formula	symmetry	system	theory	result
ordered Al₂CS₀.₅Se₀.₅	I4̄	[100]–[001] shear strain: +5.4%	DFT-r2SCAN	E_strained − E_unstrained 14.41 meV/atom; shear stress 5.406 GPa
gamma-GaSe	R3m	+2% [11̄00] uniaxial strain	r2SCAN+D3(BJ)	E_strained − E_unstrained 2.830 meV/atom; σ_uniaxial (tensile > 0) 1.839 GPa
rock-salt AlN	-	[110]–[001] shear strain: +1.2%	MEAM (force field)	E_strained − E_unstrained 1.042 meV/atom; shear stress 3.253 GPa
Zn₂SnCdTe₄	C2/m	biaxially strained by +2% in the (010) plane	PET-OMat-S (machine-learned potential)	E_strained − E_unstrained 4.544 meV/atom; half-trace of the in-plane stress tensor (compression negative) 1.320 GPa
bromellite (BeO)	-	+2.4% [11̄00] uniaxial strain	SevenNet-0 (machine-learned potential)	E_strained − E_unstrained 4.235 meV/atom; σ_uniaxial (tensile > 0) 8.005 GPa
B2NP	Pmn21	-2.25% uniaxial strain along [010], other dimensions held	DFT-PBEsol	E_strained − E_unstrained 8.535 meV/atom; σ_uniaxial (tensile > 0) -14.19 GPa
ZrSSe	P3m1	+1% biaxial strain in the (0001) plane	DFT (LDA)	E_strained − E_unstrained 1.733 meV/atom; half-trace of the in-plane stress tensor (compression negative) 1.485 GPa
Ta₂SrBa₃O₉	P3̄m1	biaxially strained by +1.2% in the (101̄0) plane	DFT-r2SCAN	E_strained − E_unstrained 2.548 meV/atom; half-trace of the in-plane stress tensor (compression negative) 2.151 GPa